{"compound": "[Hg(SO4)(H2O)5](aq)", "system": "octahedral, singlet, ligand bound by 1 sulfuryl O; ligand, in any protonation state: sulfate", "method": "B3LYP-D4/C-PCM with 12 explicit outer waters", "mean bond length from Hg to the ligand's sulfuryl O [Å]": 2.249, "average mercury–water bond length [Å]": 2.473, "n_HB donated to outer-shell waters": 9, "count of accepted hydrogen bonds from outer-sphere water": 9}